Simulation summary

| Compound | Space group | Method | Volume [Å³ per atom] |
|---|---|---|---|
| EuCdPH | R-3m | r2SCAN | 20.3 |
| Ca2La2O5 | Cmcm | r2SCAN | 15.7 |
| Ni2PtZnAl2 | P-3m1 | r2SCAN | 12.6 |
| Au2CuAl | Fm-3m | r2SCAN | 15.1 |